Q: What does HISS give for V_O with added H near the a-SiO$_2$/a-InGaZnO$_4$ interface (model 2) (distance from interface 1 into the amorphous InGaZnO$_4$: 6.6 Å) (remark: one site in one model; one charge is only metastable; the passivant doesn't stay bonded at the defect; includes a wider rearrangement of the stack; its depth differs with its charge; the same calculation in HSE06 missed its lab check)?
A: The transition level above valence band of amorphous InGaZnO4 (+3/+2) is 4.70 eV.